Simulation summary

[DFT (PBE)] rock-salt CaSe (Fm-3m), As substituting for Se, 1 in 16 (remark: doubtful: the moment doesn't fit the electron count, so bands are partly filled on this k-mesh): net μ_spin per cell = 0.824 Bohr magnetons, maximum site-projected spin moment = 0.214 Bohr magnetons
[rSCAN] cubic barium stannate, neutral Sn monovacancy, 40-atom cell (remark: doubtful: the moment doesn't fit the electron count, so bands are partly filled on this k-mesh): net μ_spin per cell = 3.333 Bohr magnetons, maximum site-projected spin moment = 0.308 Bohr magnetons
[DFT (LDA)] GaBAs2 (No. 115), Si substituting for B, 1 in 8 (remark: doubtful): net μ_spin per cell = 0.000 Bohr magnetons, maximum site-projected spin moment = 0.000 Bohr magnetons
[DFT (PBEsol)] K2NiF4-type potassium tetrafluoromanganate(II), neutral H in an interstitial position, 28-atom cell: net μ_spin per cell = 1 Bohr magnetons, maximum site-projected spin moment = 4.053 Bohr magnetons